First-principles data

When ZnInGeAs3 in Cm (at 600 K) is calculated with r2SCAN+rVV10, the phonon thermal conductivity (κph) is 6.2 W/m·K, the lattice thermal conductivity κ_pure of isotopically pure material is 6.2 W/m·K, the κ_lat (grain size 100 nm) is 3.4 W/m·K, the lattice thermal diffusivity αL is 3.7 mm²/s, the CV/V is 1.69 MJ/(m³ K) and the heat-capacity-weighted anharmonic linewidth (% of frequency) is 2.3.

We ran r2SCAN meta-GGA on calcium selenate (CaSeO4) in Cmce (300 K) and found that its κL,a is 4.1 W/m·K, its lattice contribution to the b-axis thermal conductivity is 2.9 W/m·K and its lattice thermal conductivity along the c axis is 4.2 W/m·K.

When Cd2Sn2SbP3 in C2 (600 K) is calculated with r2SCAN+rVV10, the κL,a is 3.6 W/m·K, the lattice contribution to the b-axis thermal conductivity is 3.3 W/m·K and the lattice thermal conductivity along the c axis is 3.9 W/m·K.

When SrGaAsO in P63mc (at 300 K) is calculated with r2SCAN meta-GGA, the κL,a is 11 W/m·K, the lattice contribution to the b-axis thermal conductivity is 11 W/m·K and the lattice thermal conductivity along the c axis is 4.9 W/m·K.